Simulation summary

With DFT-HSE06, we obtain for Ca5Al6O14 (space group Cmc21) a net magnetization of 0.00 μB/atom.